Simulation summary

* Ir3Cu [C2/m]: r²SCAN volume 13.7 Å³/atom